{"compound": "V₅W₃Pd₄", "space_group": "I4mm, No. 107", "system": "I4mm ordering, 33% unlike pairs", "method": "HISS", "DOS within ~0.4 eV of EF [states/eV per atom]": 0.484}
{"compound": "C₅H₇N₁₁O₆", "space_group": "P1̄, No. 2", "system": "pressure: 2 GPa", "method": "HSE06+D3(BJ)", "remark": "doubtful: the cell isn't fully relaxed", "me* [m_e]": 4.63}